[r²SCAN] nickel at the Σ9 (114)[1-10] symmetric tilt grain boundary in fcc copper, substituting for Cu 0.6 Å from the boundary plane, one solute atom per 1.08 nm² (remark: this method missed its lab check): segregation energy from a substitutional site in bulk Cu (negative if bound) = 0.03 eV